{"compound": "Pd2Si", "space_group": "P-62m", "system": "dissolved Re, rich limits set by the pure elements or spontaneous vacancies, ignoring other compounds", "method": "PBEsol on r2SCAN geometries", "remark": "not checked against measurements; this route is in doubt", "equilibrium activation energy of diffusion as an interstitial, from its most stable site (Pd-rich) [eV]": 3.14, "equilibrium activation energy of diffusion as an interstitial, from its most stable site (Si-rich) [eV]": 4.27}
{"compound": "RuSi", "space_group": "No. 221", "system": "dissolved Ga, chemical potentials bounded by the elemental phases or spontaneous vacancy formation, competing compounds not considered", "method": "optB86b-vdW on r2SCAN geometries", "remark": "not checked against measurements; this route is in doubt", "equilibrium activation energy of diffusion as an interstitial, from its most stable site (Ru-rich) [eV]": 7.79, "equilibrium activation energy of diffusion as an interstitial, from its most stable site (Si-rich) [eV]": 7.19}
{"compound": "W", "space_group": "Pm-3n", "system": "dissolved Mn", "method": "DFT (r2SCAN)", "remark": "this method missed its lab check", "equilibrium activation energy of diffusion as an interstitial, from its most stable site [eV]": 5.89}
{"compound": "Nb4N3", "space_group": "No. 139", "system": "dissolved Ti, chemical potentials bounded by the elemental phases or spontaneous vacancy formation, competing compounds not considered", "method": "PBEsol on r2SCAN geometries", "remark": "not checked against measurements", "equilibrium activation energy of diffusion as an interstitial, from its most stable site (Nb-rich) [eV]": 8.69, "equilibrium activation energy of diffusion as an interstitial, from its most stable site (N-rich) [eV]": 10.73}